Calculated properties

A N substitutional on O neighboring a La substitutional on Hf in m-hafnium(IV) oxide (charge -1, spin 1/2, on the O site with 4 Hf at a mean 2.20 Å, about C1 symmetry, nucleus: O with 2 Hf at 1.97 to 2.05 Å and 1 La at 2.23 Å, 4.45 Å from the atom with the most spin) was studied in PBEsol on HSE06 geometries (remark: this charge is never the stable one), where its ¹⁷O A_iso equals -8.27 MHz, its anisotropic ¹⁷O hyperfine coupling constant b (A∥ = a + 2b) equals -5.57 MHz, its ¹⁷O quadrupolar coupling constant C_Q equals 1.12 MHz and its spin-up minus spin-down electron count in the atom's Voronoi cell equals 0.034 electrons. SiH2I2 adsorbed on Si-terminated tetragonal MoSi2(112) precovered with 3.6 (Cp) per nm² (surface cell area 1.65 nm²) was studied in RPBE//rev-vdW-DF2 (remark: the same calculation in rev-vdW-DF2 missed its lab check on clean surfaces; the search may have missed a lower arrangement of the layer; the clean surface's cell may differ in width), where its ΔE_ads relative to the clean surface (positive = weaker adsorption) equals 0.09 eV. Within harmonic transition-state theory on RPBE//rev-vdW-DF2, the reaction Sc(MeCp)* + H* → Sc* + MeCpH* on Sc/Si-terminated ScSi(010) (axes c < a < b) (MeCpH: 1-methylcyclopentadiene) (remark: the saddle is only one stage's, and another may be higher; a lower path, on which other bonds change too, may exist; DFT didn't follow the whole path) is found to have a lg(k_f/s⁻¹) at 200 °C, site-normalised, unit coverages of -15.7, a lg(k_f/s⁻¹) at 300 °C, site-normalised, unit coverages of -10.7, a lg(k_f/s⁻¹) at 400 °C, site-normalised, unit coverages of -7.2 and a log10 of the reverse rate constant in s⁻¹ at 300 °C, per site at unit coverages of 8.2. Within RPBE//rev-vdW-DF2, SiHCl₃* → SiCl₃* + H* on Ni/Si-terminated NiSi(111) with 1.9 (Cp) per nm² already adsorbed (surface cell area 1.54 nm²) (remark: the saddle is mainly another motion than the bond's breaking; the reactant is unbound in this method, so this means little) is found to have a barrier height from the adsorbed reactant to the transition state of 0.47 eV. The B PKA in boron nitride (F4̄3m, No. 216) (E_PKA = 97.2 eV, one run, T = 0 K, 184 atoms, CN = 4 (N), initial velocity along [-1 0.15 0.55], 46° off the PKA→bonded neighbor vector, impact parameter b = 0.7 Å to N 2.9 Å ahead) was studied in r²SCAN (remark: not checked against measurements), where its stored energy of the relaxed damage equals 15.46 eV. Within RPBE//rev-vdW-DF2, CHOH adsorbed on Ru(101̄5) already carrying 8.9 O adatoms per square nanometre (surface cell area 1.35 nm²) (remark: the same calculation in rev-vdW-DF2 missed its lab check on clean surfaces; the search may have missed a lower arrangement of the layer) is found to have a reaction energy to form it from the gases CH₄, H₂O and H₂ of 2.10 eV and a ΔE_ads relative to the clean surface (positive = weaker adsorption) of 0.60 eV. Within PBEsol, the band of the antisymmetric Si-O stretch of O bonded to two Si (one mode per cell) at the reacting site before the step O-SiMe3* + MgCp2 → O-Mg(C5H5)* + Si(C5H5)Me3 (earlier: SiMe3(NMe2) binds at O-H and loses NMe2 as HNMe2) on α-cristobalite SiO2(101) with 4.9 single silanols per nm² (1.6 nm² cell) (remark: not checked against measurements; rough, from few k-points) is found to have an IR intensity per cell summed over both in-plane directions of 10 km/mol. Within LC-ωPBE-D3(BJ)/SMD//B3LYP-D4, the aqueous cleavage of the V-O bond of VO(OH)2-OVO(OH)2 (a cluster model of V2O5) by acid hydrolysis with H3O⁺ (3 further explicit waters, etchant at 1 mol/L, hydrolysis) (remark: this method missed its lab check; the metal has fewer neighbors than in many solids, so may react far more easily than its film; the metal may hold too few waters; ωB97M-V's barriers on metals are below measured ones; forms with a further bridge, which can be much lower, were left out) is found to have a log10 of the Eyring rate constant per bond (s⁻¹) at 25 °C and 1 M etchant of 1.1. substitutional Ni at the Al site of the Σ5 (310)[001] symmetric tilt grain boundary in CsCl-type IrAl (areal solute density 1/0.85 nm⁻²) was studied in RPBE (remark: not checked against measurements), where its solute-induced change in the work of separation per solute atom in the Rice-Wang model, lowest-energy site on either fracture surface (negative = embrittling) equals 0.87 eV. initially bare Ir(111), after adsorbing 11.8 O per nm² (0.76 nm² cell) was studied in r2SCAN+rVV10 (remark: a rebuilt layer, which a real surface needn't reach; this method missed its lab check on level shifts), where its work function Φ equals 6.49 eV and its modification-induced work function change, ΔΦ equals 0.84 eV. Within LAK on r2SCAN geometries, an In atom (bonded to 5 O; 3.83 Å from the defect) at an O vacancy holding one H (charge +1; as H on metal; the missing O was bonded to 2 In and 2 Zn; nearest metals In at 1.9 Å, Zn at 2.0 Å, Zn at 2.4 Å, In at 2.6 Å and Ga at 3.5 Å) in amorphous phase of In-Ga-Zn-O with 5:1:3 cation stoichiometry (remark: such values missed their lab check, which had only other elements; a learned potential made the glass) is found to have a ¹¹⁵In C_Q of 272 MHz. Within ωB97M-V/SMD//B3LYP-D4, the aqueous cleavage of the Hf-O bond of HfF₃-OSi(OH)₃ (a cluster model of a silicate of Hf) by water (hydrolyzed in pure water, 3 more waters included explicitly) (remark: this method missed its lab check; the metal has fewer neighbors than in many solids, so may react far more easily than its film; the metal may hold too few waters; ωB97M-V's barriers on metals are below measured ones; forms with a further bridge, which can be much lower, were left out) is found to have a ΔE‡_elec(gas) contribution to ΔG‡ (25 °C) of 4.9 kJ mol⁻¹, a continuum solvation component of the Gibbs free energy barrier at 25 °C of 52.6 kJ mol⁻¹, a ΔZPVE term in ΔG‡ (25 °C) of -2.4 kJ mol⁻¹, a thermal contribution to the activation enthalpy (excluding zero-point energy) at 25 °C of -2.1 kJ mol⁻¹ and an entropic contribution (−TΔS‡) to the Gibbs free energy of activation at 25 °C of 5.3 kJ mol⁻¹. Within PBE0-D4//rev-vdW-DF2, solid Al2(C8H15N2)2(Et)4 (C8H15N2 has SMILES CCC(C)N=C1CCC[N-]1) (molecular crystal, space group P21/c, 2 formula units per primitive cell) (remark: the same calculation in rev-vdW-DF2 missed its lab check on differences between like compounds; melting and decomposition are ignored; this method overstates metal-organics' vapor pressures, on average over tenfold) is found to have a log10 of the vapor pressure in Pa at 25 °C of -2.1, a log10 of the vapor pressure in Pa at 100 °C of 2.1, a log10 of the vapor pressure in Pa at 150 °C of 4.1, a log10 of the vapor pressure in Pa at 200 °C of 5.6 and a temperature at which the vapour pressure of the solid reaches 1 Torr of 373 K. a near-interface Si dangling bond with three C back-bonds at Al₂O₃/4H-SiC(0001) (0.9 Å into the 4H-SiC from interface 1, the Si face, (0001), of 4H-SiC against Al2O3, total charge -1, reaction: among the atoms of Si-H + H in a bond of the channel, a step that breaks C-H, Si-H, O-Al and Al-O and forms Si-C, Si-H, O-Al, Al-O, Al-H, Al-O, O-Al and Al-H) was studied in HSE06 (remark: one path at one site in one model; a more direct path may be much lower; more than one step, with one saddle converged; not checked against measurements), where its energy barrier from the initial state to the transition state equals 1.01 eV and its activation energy for the reverse reaction, E_a,r equals 3.46 eV. Cleavage through a sheet of S on N sites in the (10-10) plane of AlN (P63mc) (wurtzite structure, 1.62 S per nm² or 1 per 4 primitive cells of the plane, neutral cell, cut between atomic planes 1.79 Å apart, with Al and N outermost on both sides, with S on the relaxed surface after cleaving) was studied in r²SCAN (remark: may depend on the slab's thickness; may be a surface state), where its vacuum-referenced binding energy of the highest occupied state of the S-bearing face equals 4.13 eV. The reaction Si-Si + HCl → Si-Cl + H-Si of one molecule with one Si-Si bond in amorphous hydrogenated silicon-rich nitride (SiN:H) with 13 atomic percent hydrogen (simulation cell Si₅₂N₅₆H₁₆) (selected Si–Si bond, r = 2.43 Å, low TS energy, attacked Si bound to 3 N and 1 Si, leaving Si bound to 1 H, 2 N and 1 Si at 106°, 110° and 117° to the bond) was studied in PBE0-D3(BJ) on r2SCAN+rVV10 geometries (remark: the same calculation in r2SCAN+rVV10 missed its lab check on reaction energies; the glass is a bond-switching model; other bonds change too; the attacked bond doesn't fully break), where its energy of reaction from the separated gas molecule and glass, negative when energetically favored equals -0.05 eV. A Sb substitutional on Sn neighboring an Al substitutional on Sn in tetragonal rutile tin(IV) oxide (charge +1, spin 1/2, about C1 symmetry, nucleus: Sb with 6 O at 1.99 to 2.02 Å, part of the defect, 4.14 Å from the atom with the most spin) was studied in DD-PBE0 on HSE06 geometries (remark: the isotropic part lacks core polarization), where its A_iso(¹²¹Sb) equals -4.95 MHz and its b(¹²¹Sb) (hyperfine convention A∥ = a + 2b) equals 0.25 MHz. gaseous AuH (name: gold monohydride) was studied in binary-encounter-Bethe (BEB) theory on G0W0 levels//ωB97X-D3(BJ) (remark: not checked against measurements), where its σ_ion (total, electron impact, 10 eV) equals 0.0300 Å², its σ_ion (total, electron impact, 12 eV) equals 0.424 Å², its σ_ion (total, electron impact, 15 eV) equals 1.57 Å², its σ_ion (total, electron impact, 20 eV) equals 3.30 Å², its σ_ion (total, electron impact, 30 eV) equals 5.40 Å² and its σ_ion (total, electron impact, 50 eV) equals 6.94 Å². Ag at an interstitial site in hafnium zirconate (P2₁, No. 4) (ordered phase of the alloy) was studied in r²SCAN, where its shortest Ag–O bond length, q = +3 equals 1.94 angstrom. interstitial H in amorphous Sn-Zn oxide (Sn:Zn = 1:2) (mean over samples, Fermi level at the conduction band minimum, against ½H2) was studied in HSE06 (remark: a learned potential made the glass; the activation energy is too high, to judge by measurements on In-Ga-Zn oxides), where its ΔE_f(min) + ΔE_m(long-range) for charge state +1 equals 0.15 eV. Within r2SCAN+rVV10 on r2SCAN geometries, cleavage through a sheet of Mn on Rh sites in the (111) plane of Rh (Fm-3m) (4.0 Mn per nm² or 1 per 4 primitive cells of the plane, neutral cell, cut between atomic planes 2.19 Å apart) (remark: not checked against measurements; r2SCAN probably overstates the clean faces' magnetism) is found to have a relaxed work of separation W_sep (both surfaces combined) of 5.17 J/m2. Within binary-encounter-Bethe (BEB) theory on Hartree-Fock orbitals with an ωB97M-V threshold, gaseous GeMe2I (name: iododimethylgermanium) (remark: this method missed its lab check) is found to have a peak electron-impact total ionization cross section (TICS) of 14.8 Å². Within RPBE ΔSCF on r2SCAN+rVV10 geometries, an F atom (bonded to Ta of the surface; one of 3 alike) of reacted ClF3 (split into Cl (on Ta) and 3 × F (on Ta)) on bare cubic TaN(100), distorted (coverage 0.65 per nm²) (remark: not checked against measurements; the thin slab distorts; the surface is metastable, as it has a lower form; the slab is probably too thin, so it may be 0.4 eV off; other products may be lower) is found to have a ΔE_B(F 1s) + Φ(adsorbate-free surface), relative to the average over 3 F bonded to Cl in gaseous ClF₃ of -5.58 eV. The reaction Zn(C2H5)2(g) + H* → ZnC2H5* + C2H6(g) (exchange with a surface group; the molecule's C atom bonds to the surface group's H atom, and the rest of the molecule stays on the surface) at a surface N adatom on H-covered GaN(0001)-2×2 with N adatoms (1.05 nm² cell) was studied in RPBE//r2SCAN+rVV10 (remark: not checked against measurements; a lower path may exist), where its E_a (relative to the adsorbed state) equals 1.40 eV, its E_TS relative to separated reactants equals 1.94 eV, its E_b,rev referenced to the adsorbed products equals 2.38 eV and its E_a,overall incl. desorption (largest energy increase from any state to a later one) equals 1.94 eV.